DFT results

Al4Te4BrClI2 (P1) was studied in HSE06+D3, where its reciprocal of the direction-averaged inverse hole effective mass equals 0.642 m₀ and its formation energy referenced to the Cm phases of Al2Te2ClI and Al2Te2BrI equals 0.132 meV per atom.

orthorhombic Al2BaSe4 (Cccm, #66) was studied in TASK, where its reciprocal of the direction-averaged inverse hole effective mass equals 0.851 m₀.

monoclinic Sn3Nb2S10 (C2/m, #12) was studied in rVV10, where its reciprocal of the direction-averaged inverse hole effective mass equals 0.855 m₀.

monoclinic ordered Cs1.5K0.5AgSb0.5As0.5 (Pm, #6) was studied in r2SCAN meta-GGA, where its reciprocal of the direction-averaged inverse hole effective mass equals 1.772 m₀, its polycrystalline shear modulus in the Voigt-Reuss-Hill approximation equals 6.71 GPa, its Young's modulus (Voigt–Reuss–Hill average) equals 17.83 GPa, its formation energy referenced to the Pm phases of Cs3KAg2Sb2 and Cs3KAg2As2 equals -4.312 meV per atom, its Poisson's ratio νH in the Hill approximation equals 0.329 and its longitudinal sound speed in the polycrystalline material equals 2.379 km s⁻¹.

In3Ga2As5 (C2) was studied in mBEEF (remark: doubtful: the gap is so narrow that the bands may be inverted), where its reciprocal of the direction-averaged inverse hole effective mass equals 0.053 m₀.

tetragonal ordered Cd0.5Zn0.5Si0.5Ge0.5As2 (I-4, #82) was studied in LDA+U, where its reciprocal of the direction-averaged inverse hole effective mass equals 0.096 m₀ and its formation energy referenced to the I-4 phases of CdZnSi2As4 and CdZnGe2As4 equals 1.831 meV per atom.

Within HISS+SOC, AgAs2 (P21/c) (remark: doubtful) is found to have a reciprocal of the direction-averaged inverse hole effective mass of 0.445 m₀.

monoclinic Cd6Te4SSe (Cm, #8) was studied in DFT-LDA, where its reciprocal of the direction-averaged inverse hole effective mass equals 0.132 m₀.